Crystal  Theory  Remark  Schottky barrier to the valence band [eV]
SiO2 with an Al3Cr metal gate  r²SCAN with HSE06 band edges  a learned potential made the glass; doubtful  5.321